compound, symmetry, system, functional, remark, defect formation enthalpy with the Fermi energy at midgap [eV]
YAG (YAG), "Ia-3d, No. 230", "Mo substituting for Al, 16a (0, 0, 0), allowed μi giving the lowest defect ΔHf", r2SCAN with HSE06 band edges, further charges may be stable, 0.58
sillenite-type Bi12TiO20, -, "Sn substituting for Bi, at the allowed chemical potentials that minimize its formation energy", r2SCAN with HSE06 band edges, -, 1.11